DFT results

WPd3 (Pm-3m) was studied in PBEsol+DMFT, where its maximum PM-phase persistent d-shell moment equals 0.038 μ_B, its largest instantaneous d-electron local moment equals 0.779 μ_B and its effective mass enhancement equals 1.018.
Within PBEsol+DMFT, hexagonal AlRu9 (P-6m2) (on the lattice of Ru9Co) is found to have a maximum PM-phase persistent d-shell moment of 0.103 μ_B, a largest instantaneous d-electron local moment of 1.577 μ_B and an effective mass enhancement of 1.172.
Within PBEsol+DMFT, 1T-niobium disulphide (P-3m1) (-0.5% uniaxial strain along [0001]) is found to have a maximum PM-phase persistent d-shell moment of 0.163 μ_B, a largest instantaneous d-electron local moment of 1.675 μ_B and an effective mass enhancement of 1.112.
orthorhombic WHfMn2O8 (Cmmm) was studied in PBEsol+DMFT, where its maximum PM-phase persistent d-shell moment equals 3.859 μ_B and its largest instantaneous d-electron local moment equals 3.944 μ_B.
tetragonal Pt3Ni (P4/nmm) (on the lattice of IrPt3) was studied in PBEsol+DMFT, where its maximum PM-phase persistent d-shell moment equals 0.484 μ_B, its largest instantaneous d-electron local moment equals 1.061 μ_B and its effective mass enhancement equals 1.476.
Within PBEsol+DMFT, TiCo7 (Fm-3m) (-1.5% biaxial strain in the (001) plane) is found to have a maximum PM-phase persistent d-shell moment of 0.496 μ_B, a largest instantaneous d-electron local moment of 1.616 μ_B and an effective mass enhancement of 1.758.
cubic Co2Ta (Fd-3m) (+1.5% biaxial strain in the (001) plane, other dimensions held) was studied in PBEsol+DMFT, where its maximum PM-phase persistent d-shell moment equals 0.260 μ_B, its largest instantaneous d-electron local moment equals 1.491 μ_B and its effective mass enhancement equals 1.393.
Within PBEsol+DMFT, tetragonal Al5IrCo4 (P4/mmm) is found to have a maximum PM-phase persistent d-shell moment of 0.185 μ_B, a largest instantaneous d-electron local moment of 1.333 μ_B and an effective mass enhancement of 1.444.
Within PBEsol+DMFT, tetragonal RuSrAs (P4/nmm) is found to have a maximum PM-phase persistent d-shell moment of 0.110 μ_B, a largest instantaneous d-electron local moment of 1.465 μ_B and an effective mass enhancement of 1.096.
Within PBEsol+DMFT, Y2MnPd4As3 (P-4m2) is found to have a maximum PM-phase persistent d-shell moment of 3.965 μ_B and a largest instantaneous d-electron local moment of 4.050 μ_B.
Within PBEsol+DMFT, cubic Co4RuZr (F-43m) (+2% biaxial strain in the (001) plane, other dimensions held) is found to have a maximum PM-phase persistent d-shell moment of 0.630 μ_B, a largest instantaneous d-electron local moment of 1.577 μ_B and an effective mass enhancement of 1.844.
Within PBEsol+DMFT, MnRuRhGa (R3m) is found to have a maximum PM-phase persistent d-shell moment of 3.355 μ_B and a largest instantaneous d-electron local moment of 3.572 μ_B.
monoclinic Bi2PtPdO8 (P2/m) was studied in PBEsol+DMFT, where its maximum PM-phase persistent d-shell moment equals 0.220 μ_B, its largest instantaneous d-electron local moment equals 1.146 μ_B and its effective mass enhancement equals 1.119.
rhombohedral Sn2Co3Nb2 (R3m) was studied in PBEsol+DMFT, where its maximum PM-phase persistent d-shell moment equals 0.929 μ_B, its largest instantaneous d-electron local moment equals 1.752 μ_B and its effective mass enhancement equals 2.185.
rhombohedral Mn2SSe2 (R-3m) was studied in PBEsol+DMFT, where its maximum PM-phase persistent d-shell moment equals 4.075 μ_B and its largest instantaneous d-electron local moment equals 4.200 μ_B.
trigonal Ag3CoC6N6 (P-31m) was studied in PBEsol+DMFT, where its maximum PM-phase persistent d-shell moment equals 0.000 μ_B and its largest instantaneous d-electron local moment equals 1.262 μ_B.